GeO₂ [P4₂/mnm, no. 136], on the lattice of TiO2 by PBEsol => calculated direct band gap 0.596 eV [lab value: unstrained GeO2 (rutile, P42/mnm): band gap = 4.68 eV]
ordered BaZr₀.₅Hf₀.₅O₃ [P4/mmm, no. 123], on the lattice of Ba2ZrTiO6 by PBE+U => calculated direct band gap 3.494 eV
ordered W₀.₅Mo₀.₅SeTe [P6̄m2, no. 187] by HSE06@PBE => calculated direct band gap 1.048 eV
ordered In₀.₁₂₅Ga₀.₇₅Al₀.₁₂₅N [P4̄2m, no. 111] by PBE => calculated direct band gap 1.388 eV
FeCdBaH₆ [F4̄3m, no. 216] by PBE => calculated direct band gap 1.620 eV
ordered Sn₀.₅Ge₀.₅Se [Pmc2₁, no. 26], +0.75% biaxial strain in the (001) plane by HSE06@PBE => calculated direct band gap 1.198 eV
Sn3SO6, sheet, on the lattice of Pb3SO6 by PBE0@PBE => calculated direct band gap 3.885 eV
MgFBr [P6₃/mmc, no. 194], -1.2% uniaxial strain along [1-100] by PBEsol => calculated direct band gap 3.853 eV
MgZnTe2 [R3m] by PBE => calculated direct band gap 1.325 eV
ordered Cd₀.₂₅Zn₀.₇₅Te [Amm2, no. 38], +0.8% uniaxial strain along [001] by HSE06@PBE => calculated direct band gap 1.603 eV
ZnSiN₂ [R3m, no. 160] by revTPSS => calculated direct band gap 0.828 eV
ordered Ge₀.₅Si₀.₅O₂ [P6̄m2, no. 187] by LAK => calculated direct band gap 4.681 eV
TaTiGaO₆ [P4₂nm, no. 102], at 7.5 GPa by PBE => calculated direct band gap 1.835 eV
Cd4ZnTe5 [Cm] by HSE06@PBE => calculated direct band gap 1.581 eV [lab value: Cd0.8Zn0.2Te (alloy, F-43m): optical gap = 1.57 eV (300 K, transmission cut-on energy, optical transmission)]
CsP₄F₁₃ [I4̄, no. 82], -1.5% uniaxial strain along [001] by HSE06@PBE => calculated direct band gap 6.372 eV
TaRhSr₄O₈ [C2/m, no. 12], +6.75% shear strain between [100] and [010] by PBE (remark: doubtful: the gap is so narrow that the bands may be crossed or inverted) => calculated direct band gap 0.784 eV
Pb2SnTiO6 [P4/mmm], at 6 GPa by r2SCAN => calculated direct band gap 2.178 eV
defect chalcopyrite ZnGa2Se4 [I-4] by r2SCAN => calculated direct band gap 2.025 eV [lab value: band gap = 2.2 eV (defect chalcopyrite, 298 K, approximate)]
HfZrS2Se2, sheet, +1% biaxial strain in its plane by WC => calculated direct band gap 0.768 eV
Hf₂ZrBa₃O₉ [P4/mmm, no. 123], on the lattice of Ba3ZrTi2O9 by PW91 => calculated direct band gap 3.594 eV
Ga₂YLaO₆ [P4/mmm, no. 123], on the lattice of LaYAl2O6 by r2SCAN => calculated direct band gap 4.147 eV
LiBr, ultrathin sheet by HSE06@PBE => calculated direct band gap 6.564 eV
Al₂InN₃ [Cm, no. 8], +2% biaxial strain in the (010) plane by PBEsol => calculated direct band gap 1.326 eV
TlAlPAs [P3m1] by HSE06 => calculated direct band gap 0.843 eV
HfZn₂GeO₆ [R3, no. 146], at 4 GPa by PBEsol => calculated direct band gap 3.147 eV
ordered Cd₀.₇₅Zn₀.₂₅F₂, ultrathin sheet by LDA => calculated direct band gap 3.721 eV
ordered AlSe₀.₅S₀.₅ [P3̄m1, no. 164] by GW (G0W0@PBE) => calculated direct band gap 3.284 eV
ordered GeS₀.₂₅Se₀.₂₅Te₀.₅ [Pm, no. 6], at 1.5 GPa by HSE06@PBE => calculated direct band gap 0.860 eV
MoSSe, ultrathin sheet, +1% biaxial strain in its plane by PBE0@PBE => calculated direct band gap 2.600 eV
ordered In₀.₂₅Ga₀.₂₅Al₀.₅N [P4̄2m, no. 111] by PBE+D3(BJ) => calculated direct band gap 2.072 eV
NaLiSb2Se4 [Pmm2], +2% uniaxial strain along [001] by PBEsol => calculated direct band gap 0.275 eV
CeBaNaSbO₆ [F4̄3m, no. 216] by PBEsol => calculated direct band gap 2.053 eV